PBEsol on HSE06 geometries predicts that H_i in cubic BN (charge 0, spin 1/2, about C3v symmetry, nucleus: B with 1 H at 1.31 Å and 3 N at 1.51 Å, with the most spin) has an isotropic component of the boron-11 hyperfine interaction of 32.4 MHz, an A_dip(¹¹B) (A∥ = A_iso + 2A_dip) of 41.3 MHz, a nuclear quadrupole coupling constant of ¹¹B of -0.30 MHz and an atomic spin population (Voronoi partitioning) of 0.338 electrons.